First-principles data

HSE06 ΔSCF on r2SCAN+rVV10 geometries run on clean β-Ga2O3(010) slab, surface Ga atom (bonded to 3 O, and to Cl of the adsorbate; 0.2 Å below the adsorbate-free surface's top heavy atom) beside reacted HCl (split into Cl (on Ga) and H (on O)), surface coverage 0.73 nm⁻² (remark: its lab check passed, but had no case like this; the surface is metastable, as it has a lower form; its calibration, in a metal, may not carry over; other products may be lower) finished: Ga 2p3/2 BE (vs. E_vac of the adsorbate-free surface, one-point calibration to experiment) = 1123.16 eV
PBEsol ΔSCF on r2SCAN+rVV10 geometries run on clean GaN(10-10) slab, surface Ga atom (bonded to 3 N, and to Cl of the adsorbate; level with the adsorbate-free surface's top heavy atom) beside reacted HCl (split into Cl (on Ga) and H (on N)), surface coverage 1.01 nm⁻² (remark: its lab check passed, but had no case like this; its calibration, in a metal, may not carry over; other products may be lower) finished: Ga 2p3/2 BE (vs. E_vac of the adsorbate-free surface, one-point calibration to experiment) = 1122.03 eV